First-principles data

Zr3TaC2N2 (space group R-3m), +3% biaxial strain in the (0001) plane, other dimensions held
functional: PBEsol
DOS near E_F (about ±0.2 eV): 0.318 states/eV per atom
total energy per atom referenced to zero strain: 40.34 meV per atom
mean biaxial stress (tension positive): 17.16 GPa

Mg6In2O (space group P4/mmm)
functional: PBEsol
remark: doubtful: the average over energy may be far from the value at the Fermi level itself, and can even change the other way
DOS near E_F (about ±0.2 eV): 0.305 states/eV per atom